VMo3Ga2C2 (space group P3m1, #156), Mo_V^{×}, 32-atom cell / r2SCAN+D3(BJ)+SOC / DOS within ~0.4 eV of EF 0.555 states/eV per atom
Sc2Ni4GaGe3 (space group P-4m2, #115), Cd_Ga, 1 in 4 / r²SCAN / DOS within ~0.4 eV of EF 0.604 states/eV per atom